DFT results

Task: estimate the PBEsol result for antisite disorder in Ru2Al3 in I4/mmm (long-range order parameter 0.75, where 1 is ordered and 0 random, begun with parallel moments) (remark: relaxed without spin).
Answer: typical spacing from one ruthenium atom to the closest other ruthenium atom 2.76 angstrom, typical separation of Ru from its nearest Al neighbour 2.49 angstrom and typical spacing from one aluminum atom to the closest other aluminum atom 2.66 angstrom